With HISS, we obtain for Zn on In's site next to interstitial H in bixbyite In2O3 in Ia-3 (on the In site with 6 O neighbours at a mean 2.19 Å, net spin 1 μB at charge +1 and 0 μB at charge 0, in a metastable form at charge +1) (remark: the carrier changes its orbital on the way; such barriers missed their lab check, and real ones can be far lower) an electron capture barrier E_b (classical, CCD, initial charge state q = +1) of 0.27 eV and an E_b (Marcus), electron capture, q = +1 of 0.47 eV. With HISS, we obtain for a H–O defect pair (H_i–O_i) in zincblende Si0.5Ge0.5 (ordered alloy, total magnetic moment 0 μB for q = +1 and 1 μB for q = 0, metastable configuration for q = 0) (remark: one charge is never the lowest (negative U); one charge would lose its carrier to a band; depends on the cell's size; such barriers missed their lab check, and real ones can be far lower) an electron capture barrier E_b (classical, CCD, initial charge state q = +1) of 0.01 eV and an E_b (Marcus), electron capture, q = +1 of 0.01 eV. Calculations on a Mo interstitial defect (Mo_i) in sapphire (Al2O3) (N↑ − N↓ equivalent to 2 μB at q = +2 and 1 μB at q = +1) with HSE (remark: from an extrapolated curve; such barriers missed their lab check, and real ones can be far lower) yield an electron capture barrier E_b (classical, CCD, initial charge state q = +2) of 0.84 eV. With DD-r2SCAN, we obtain for an Y-on-Zr substitution (Y_Zr) in monoclinic ZrO2 (N↑ − N↓ equivalent to 1 μB at q = 0 and 0 μB at q = -1) (remark: the same atoms are lower as another defect; the carrier changes its orbital on the way; the host also self-traps holes; from an extrapolated curve; such barriers missed their lab check, and real ones can be far lower) a ΔE_b for hole capture, q = -1 (classical, from potential energy curves along the configuration coordinate) of 0.02 eV and a Marcus hole-capture barrier, q = -1 of 0.02 eV. Calculations on a Zr–O defect pair (Zr_Si–O_i) in alpha-quartz SiO2 (net magnetization 1 μB (q = -1), 0 μB (q = -2), metastable geometry for q = -1) with r²SCAN (remark: such barriers missed their lab check, and real ones can be far lower) yield an electron capture barrier E_b (classical, CCD, initial charge state q = -1) of 0.23 eV and an E_b (Marcus), electron capture, q = -1 of 0.38 eV. With r²SCAN, we obtain for an Y-on-Si substitution (Y_Si) in 4H-SiC in #186 (at a cubic (k) Si lattice site, total spin moment 1 μB in the 0 charge state and 0 μB in the -1 charge state) (remark: such barriers missed their lab check, and real ones can be far lower) an electron capture barrier E_b (classical, CCD, initial charge state q = 0) of 1.91 eV, an E_b (Marcus), electron capture, q = 0 of 2.36 eV and a Marcus hole-capture barrier, q = -1 of 0.03 eV. Calculations on a F–Sc defect pair (F_N–Sc_Ga) in hexagonal GaN (N↑ − N↓ equivalent to 1 μB at q = +1 and 0 μB at q = 0) with HISS (remark: one charge is never the lowest (negative U); it has rearranged away from the named sites; such barriers missed their lab check, and real ones can be far lower) yield an electron capture barrier E_b (classical, CCD, initial charge state q = +1) of 0.00 eV, an E_b (Marcus), electron capture, q = +1 of 0.00 eV, a ΔE_b for hole capture, q = 0 (classical, from potential energy curves along the configuration coordinate) of 0.83 eV and a Marcus hole-capture barrier, q = 0 of 0.75 eV. Calculations on N on O's site next to interstitial H in β-Ga2O3 in C2/m (on the O site with 3 Ga neighbours at a mean 1.87 Å, net spin 1 μB at charge +1 and 0 μB at charge 0, in a metastable form at charge 0) with DD-r2SCAN (remark: one charge is never the lowest (negative U); the host also self-traps holes; such barriers missed their lab check, and real ones can be far lower) yield a ΔE_b for hole capture, q = 0 (classical, from potential energy curves along the configuration coordinate) of 1.34 eV and a Marcus hole-capture barrier, q = 0 of 1.15 eV. With HSE, we obtain for antisite N on the B sublattice (N_B) in hexagonal BN (N↑ − N↓ equivalent to 0 μB at q = 0 and 1 μB at q = -1) (remark: a lower electronic state was found; the same atoms are lower as another defect; one vibration describes it poorly; such barriers missed their lab check, and real ones can be far lower) an electron capture barrier E_b (classical, CCD, initial charge state q = 0) of 0.58 eV. With HISS, we obtain for C on Si's site next to Sb on Si's site in diamond cubic Si in Fd-3m (net spin 0 μB at charge +1 and 1 μB at charge 0) (remark: the pair isn't bound at some charges; the carrier changes its orbital on the way; such barriers missed their lab check, and real ones can be far lower) a ΔE_b for hole capture, q = 0 (classical, from potential energy curves along the configuration coordinate) of 0.11 eV. Calculations on an Al–Li defect pair (Al_Ga–Li_Zn) in indium gallium zinc oxide InGaZnO4 in #10 (no cation disorder, net spin moment per supercell 1 μB in charge state 0 and 0 μB in charge state -1) with r²SCAN (remark: the pair isn't bound at some charges; depends on the cell's size; from an extrapolated curve; such barriers missed their lab check, and real ones can be far lower) yield an electron capture barrier E_b (classical, CCD, initial charge state q = 0) of 1.13 eV, an E_b (Marcus), electron capture, q = 0 of 1.68 eV, a ΔE_b for hole capture, q = -1 (classical, from potential energy curves along the configuration coordinate) of 0.03 eV and a Marcus hole-capture barrier, q = -1 of 0.04 eV. With r²SCAN, we obtain for a Cu–vacancy defect pair (Cu_Zn–Va_Zn) in B4 ZnO (N↑ − N↓ equivalent to 4 μB at q = +1 and 3 μB at q = 0) (remark: the spin is unsure; one charge would lose its carrier to a band; from an extrapolated curve; such barriers missed their lab check, and real ones can be far lower) an electron capture barrier E_b (classical, CCD, initial charge state q = +1) of 1.45 eV. With DD-r2SCAN, we obtain for an In–H defect pair (In_Hf–H_i) in monoclinic HfO2 (net magnetization 1 μB (q = -1), 0 μB (q = -2), metastable geometry for q = -2) (remark: one charge is never the lowest (negative U); a lower electronic state was found; the pair isn't bound at some charges; such barriers missed their lab check, and real ones can be far lower) an electron capture barrier E_b (classical, CCD, initial charge state q = -1) of 0.07 eV and an E_b (Marcus), electron capture, q = -1 of 0.08 eV. Calculations on a W–H defect pair (W_Hf–H_i) in ordered Hf0.5Zr0.5O2 in #7 (net magnetization 2 μB (q = +1), 1 μB (q = 0), metastable geometry for q = +1) with HSE (remark: a lower electronic state was found; one vibration describes it poorly; from an extrapolated curve; such barriers missed their lab check, and real ones can be far lower) yield an electron capture barrier E_b (classical, CCD, initial charge state q = +1) of 0.05 eV and an E_b (Marcus), electron capture, q = +1 of 0.05 eV. Calculations on an Al–Si defect pair (Al_Si–Si_N) in β-Si3N4 (3-coordinate N site, mean N–Si bond length 1.73 Å, spin-only moments 1 μB (charge +3) and 0 μB (charge +2), charge +2 in a higher-lying local minimum) with DD-r2SCAN (remark: one charge is never the lowest (negative U); such barriers missed their lab check, and real ones can be far lower) yield a ΔE_b for hole capture, q = +2 (classical, from potential energy curves along the configuration coordinate) of 0.00 eV and a Marcus hole-capture barrier, q = +2 of 0.00 eV. With DD-r2SCAN, we obtain for O on N's site next to interstitial H in wurtzite AlN in P63mc (net spin 1 μB at charge +1 and 0 μB at charge 0) (remark: one charge is never the lowest (negative U); such barriers missed their lab check, and real ones can be far lower) an electron capture barrier E_b (classical, CCD, initial charge state q = +1) of 1.35 eV, an E_b (Marcus), electron capture, q = +1 of 1.70 eV, a ΔE_b for hole capture, q = 0 (classical, from potential energy curves along the configuration coordinate) of 0.13 eV and a Marcus hole-capture barrier, q = 0 of 0.03 eV. With HISS, we obtain for Mg on Ti's site in rutile TiO2 in P42/mnm (net spin 1 μB at charge -1 and 0 μB at charge -2) (remark: one charge is never the lowest (negative U); depends on the cell's size; the host also self-traps holes; from an extrapolated curve; such barriers missed their lab check, and real ones can be far lower) a ΔE_b for hole capture, q = -2 (classical, from potential energy curves along the configuration coordinate) of 0.11 eV and a Marcus hole-capture barrier, q = -2 of 0.10 eV. Calculations on N on O's site in rutile SnO2 in P42/mnm (net spin 2 μB at charge +1 and 1 μB at charge 0) with HISS (remark: one charge is never the lowest (negative U); such barriers missed their lab check, and real ones can be far lower) yield an electron capture barrier E_b (classical, CCD, initial charge state q = +1) of 0.29 eV, an E_b (Marcus), electron capture, q = +1 of 0.51 eV, a ΔE_b for hole capture, q = 0 (classical, from potential energy curves along the configuration coordinate) of 0.02 eV and a Marcus hole-capture barrier, q = 0 of 0.04 eV. With HISS, we obtain for an O–vacancy defect pair (O_As–Va_As) in zincblende GaAs (net magnetization 1 μB (q = -1), 0 μB (q = -2), metastable geometry for q = -1) (remark: one charge is never the lowest (negative U); the same atoms are lower as another defect; one vibration describes it poorly; such barriers missed their lab check, and real ones can be far lower) an electron capture barrier E_b (classical, CCD, initial charge state q = -1) of 0.06 eV and an E_b (Marcus), electron capture, q = -1 of 0.01 eV. With HISS, we obtain for a Co-on-Zn substitution (Co_Zn) in zincblende ZnS in #216 (N↑ − N↓ equivalent to 3 μB at q = 0 and 2 μB at q = -1) (remark: such barriers missed their lab check, and real ones can be far lower) an electron capture barrier E_b (classical, CCD, initial charge state q = 0) of 0.10 eV and an E_b (Marcus), electron capture, q = 0 of 0.09 eV.